Simulation summary

* Ni₇Mo (space group P6̄m2, No. 187), (0001) in-plane biaxial strain of +1%, no out-of-plane cell relaxation: MVS density of states within about 0.2 eV of the Fermi level 1.102 states/eV per atom